Calculated properties

Formula  Symmetry  Case  Method  Remark  Sr–S nearest-neighbour bond length for charge 0 [Å]  off-centre displacement of the Sr atom at charge 0 [Å]  Sr–S nearest-neighbour bond length for charge -3 [Å]  off-centre displacement of the Sr atom at charge -3 [Å]
3R-MoS2  R3m  Sr on Mo's site  r2SCAN+rVV10  this charge state isn't settled  2.68  0.14  2.67  0.01